First-principles data

When RbCuH2 in Fd-3m is calculated with HSE06, the incompressibility is 38 GPa.

When Co$_8$Mn$_4$VTa$_3$ in Pm$\bar{3}$m is calculated with MACE-MPA-0 (machine-learned potential), the incompressibility is 192 GPa.

We ran PBEsol on Al$_3$NiRh$_2$ in P4/mmm and found that its incompressibility is 198 GPa.

We ran PBEsol on WSnZnO$_6$ in P$\bar{3}$1c and found that its incompressibility is 191 GPa.

We ran PET-OMat-S (machine-learned potential) on PtPd$_3$Co$_8$Ni$_4$ in P3m1 and found that its incompressibility is 190 GPa.

When Sc$_4$SiGeO$_{10}$ in I$\bar{4}$m2 is calculated with MACE-MPA-0 (machine-learned potential), the incompressibility is 153 GPa.

We ran HSE06 on CsCaHClF in Pmmm and found that its incompressibility is 30 GPa.

When In$_3$ZnCo$_8$Mn$_4$ in Pm$\bar{3}$m is calculated with r²SCAN (remark: doubtful), the incompressibility is 132 GPa.

When SrPdGa4 in Cmcm is calculated with r²SCAN, the incompressibility is 65 GPa.

When Pb$_2$Cd$_2$P$_3$Sb in C2 is calculated with PET-MAD-S 1.6 (machine-learned potential), the incompressibility is 50 GPa.

When Zn$_3$Au$_2$Rh in P4/mmm is calculated with PET-OMat-S (machine-learned potential), the incompressibility is 122 GPa.

We ran SevenNet-l3i5 (machine-learned potential) on 3R-InAgO$_2$ and found that its incompressibility is 111 GPa.

We ran PET-OMAD-S (machine-learned potential) on BiIn$_6$Ti$_{15}$As$_2$ in Fmmm and found that its incompressibility is 110 GPa.

When Zn$_6$Cd$_2$SeS$_5$Te$_2$ in Cm is calculated with Stillinger-Weber (force field), the incompressibility is 77 GPa.

When SnPtMg$_4$ in R$\bar{3}$m is calculated with HSE06, the incompressibility is 54 GPa.

We ran SevenNet-0 (machine-learned potential) on La3RhNi2Sn3 in P-62m and found that its incompressibility is 84 GPa.